Computed values

bare TiN(100), S atom (in FS; bonded to F, and to 2 Ti of the surface) of reacted SF4 (split into FS (on Ti) and 3 × F (on Ti)), coverage 0.86 per nm²; PBEsol ΔSCF on r²SCAN+rVV10 geometries (remark: not checked against measurements; other products may be lower); E_B(S 2p3/2) + Φ(adsorbate-free surface) − E_B(S 2p3/2 of S bonded to 4 F in gas-phase SF4) -11.41 eV